First-principles data

formula & system & theory & remark & result \\
\hline
La_Hf point defect in a-HfO$_2$ sandwiched by Ru(0001) contacts & site in the amorphous HfO$_2$ film with 8 O bonds, 5.4 Å from the electrode's outermost plane at interface 1, 10.5×10¹³ cm⁻² & HSE06 & one site in one model; run without spin & charge state at the electrode's Fermi level -1 e; number of Bader electrons that the electrode gains from the defect -0.42; length of the La atom's shortest bond, to O 2.300 Å; Bader charge of the La atom 2.19 e \\
C on O's site in a stack of monoclinic HfO2(010) between Mo(110) electrodes & 9.8 Å from the electrode's outer plane at interface 1, in the monoclinic HfO2, at a site bonded to 3 Hf, 9.4×10¹³ per cm² & r2SCAN & one site in one model & charge state at the electrode's Fermi level -2 e; number of Bader electrons that the electrode gains from the defect -0.49; Bader charge of the C atom -1.80 e; length of the C atom's shortest bond, to Hf 2.010 Å \\